DFT results

At the PBE+D3(BJ) level, an atomically thin sheet of Sb$_{2}$OTe$_{2}$ (space group C2/m, monoclinic) (2 layers) shows an electron affinity of 4.1 eV. At the DFT-LDA level, an atomically thin sheet of InGaSe$_{2}$ (space group P3m1, trigonal) (2 layers) (remark: doubtful) shows an electron affinity of 4.6 eV.